Computed values

Task: estimate the LDA result for a Ta dopant on a Zn site (TaZn) in zinc-blende ZnS [#216] (1 in 27) (remark: doubtful: the moment doesn't fit the electron count, so bands are partly filled on this k-mesh).
Answer: total spin moment per cell 1.252 μ_B and maximum local spin moment 0.701 μ_B

Q: What does MS0 give for a La dopant on a Hf site (LaHf) in Zr₂HfS₄Se₂ [#156] (1 in 4) (remark: doubtful)?
A: The total spin moment per cell is 0.334 μ_B and the maximum local spin moment is 0.025 μ_B.

Q: What does PBEsol give for a neutral vacant Mg site (VMg) in CdMgSTe [#24] (32-atom cell) (remark: doubtful)?
A: The total spin moment per cell is 0.415 μ_B and the maximum local spin moment is 0.098 μ_B.

Q: What does PBEsol give for a P dopant on a Se site (PSe) in TlYSSe [#186] (1 in 8) (remark: doubtful)?
A: The total spin moment per cell is 0.209 μ_B and the maximum local spin moment is 0.052 μ_B.

Task: estimate the PBEsol result for a neutral F interstitial (Fᵢ) in TiHfSe₄ [#74] (24-atom cell) (remark: doubtful).
Answer: total spin moment per cell 0.384 μ_B and maximum local spin moment 0.088 μ_B

Task: estimate the PBEsol+SOC result for a Co dopant on a Zn site (CoZn) (6-fold site) in ordered inverse spinel TiZn₂O₄ (1 in 8).
Answer: total spin moment per cell 1.026 μ_B, maximum local spin moment 0.972 μ_B and highest atom-resolved orbital moment m_L in absolute value 0.074 μ_B

Q: What does LDA give for a Br dopant on a S site (BrS) in orthorhombic SiS₂ (1 in 32) (remark: doubtful: it relaxed to a cell whose proportions differ from the given one's by over 8%)?
A: The total spin moment per cell is 0.823 μ_B and the maximum local spin moment is 0.197 μ_B.

Task: estimate the PBEsol result for a Sr dopant on a Pb site (SrPb) (6-fold site) in red lead (Pb₃O₄) (1 in 12) (remark: doubtful: the moment doesn't fit the electron count, so bands are partly filled on this k-mesh).
Answer: total spin moment per cell 0.723 μ_B and maximum local spin moment 0.057 μ_B